formula  space group  theory  result
Cd4Se3Te  P-43m, cubic  DFT (PBEsol)  Voigt–Reuss–Hill shear modulus 14.69 GPa; Hill-averaged Young's modulus 40.06 GPa; ω_max(Γ) of the simulation cell 177.4 cm^-1; mixing enthalpy with respect to F-43m CdTe and F-43m CdSe 10.59 meV atom⁻¹; Poisson's ratio (Voigt–Reuss–Hill average) 0.364; isotropic aggregate V_P 3.471 km s⁻¹
GeSi3  P3m1, trigonal  PET-OMAD-S (machine-learned potential)  Voigt–Reuss–Hill shear modulus 47.81 GPa; Hill-averaged Young's modulus 120.1 GPa; elastic stiffness c11 149.2 GPa; elastic stiffness c12 54.89 GPa; elastic stiffness c13 37.75 GPa; elastic stiffness c33 180.1 GPa
Al2LiRh  Fm-3m, cubic  PET-OMAD-S (machine-learned potential)  Voigt–Reuss–Hill shear modulus 55.68 GPa; Hill-averaged Young's modulus 144.0 GPa; elastic stiffness c11 147.9 GPa; elastic stiffness c12 100.3 GPa; elastic stiffness c44 97.15 GPa; Poisson's ratio (Voigt–Reuss–Hill average) 0.293
AlBAs2  P-4m2  PET-OMAD-S (machine-learned potential)  Voigt–Reuss–Hill shear modulus 52.52 GPa; Hill-averaged Young's modulus 132.1 GPa; ω_max(Γ) of the simulation cell 593.9 cm^-1; Poisson's ratio (Voigt–Reuss–Hill average) 0.258; isotropic aggregate V_P 6.105 km s⁻¹; speed of sound (shear waves, polycrystal) 3.488 km s⁻¹